Calculated properties

Crystal	Symmetry	Case	Theory	Remark	Result	experimental value
AlAs2GaInP	Pm, no. 6	-	PBEsol	-	electron band mass 0.06 m0	-
Cu3Ni	Pmmm, no. 47	-	PBE	doubtful	mean density of states in a window of roughly ±0.2 eV centred on E_F 0.529 states/eV per atom	-
HfTeS2	P21/m	neutral Te vacancy, 32-atom cell	PBE+D3(BJ)	-	mean density of states in a window of roughly ±0.4 eV centred on E_F 0.072 states/eV per atom	-
Al3NbPt2	Pmc2_1, no. 26	(110)-oriented surface, 7.4 Å thick	PBE	-	⟨d_NN⟩ 2.499 Å; slab thickness d between the centres of the outermost atoms 5.479 Å; minimum nearest-neighbour distance 2.399 Å	-
O4SiSn	Cmmm, no. 65	Ag_Si defect, 1 of 4 replaced	PBE	-	total magnetic moment per cell 0.914 Bohr magnetons; highest spin moment of any atom 0.264 Bohr magnetons	-
WC-type niobium(III) nitride	-	(11-20)-oriented surface, 11.8 Å thick	RPBE	-	work function 3.93 eV	NbN (phase not stated): work function 3.92 eV
GeSn	Imm2, no. 44	(010)-oriented surface, d_slab = 19.7 Å, hydrogen termination	PBE	-	calculated electronic band gap 0.00 eV	-
CNTiZr	R3m, no. 160	B_C defect (next to 3 Ti and 3 Zr), 1 of 8 replaced	PBEsol	-	substitution energy E_sub 0.99 eV	-
Co2CuPt	Pmmm, no. 47	-	PET-OMat-S (machine-learned potential)	-	bulk modulus 184 GPa	-
Ta2NbSi6	C222	(001) surface, 19.8 Å film	r2SCAN+rVV10	-	work function 4.26 eV	-
Li2O2Pd	Immm, no. 71	(010)-oriented surface, 3.8 Å thick	PBEsol	-	calculated electronic band gap 1.22 eV	-
As2In5P2Sb	I-4m2, no. 119	(100)-oriented surface, 6.4 Å thick	PBE	doubtful: the gap is so narrow that the bands may be crossed or inverted	calculated direct band gap 0.747 eV	-
In4SSe2Te	Pm, no. 6	-	PBE0@PBE	-	calculated direct band gap 1.564 eV	-
O3RuTi	R3c, no. 161	-	PBE	-	a 4.873 Å; c-axis lattice parameter 15.16 Å; density ρ 6.294 g cm⁻³; ⟨d_NN⟩ 1.981 Å; mean interatomic distance between ruthenium and its 6 nearest neighbouring atoms 2.074 Å	-
TaW	P2/m, no. 10	(010)-oriented surface, 6.8 Å thick	r2SCAN	-	surface energy per unit area 3.11 J/m2	-
GeNi2Si	Pmc2_1, no. 26	-	PET-OMat-S (machine-learned potential)	-	lowest ω_opt(Γ) (< 0 if imaginary) 122.1 cm^-1	-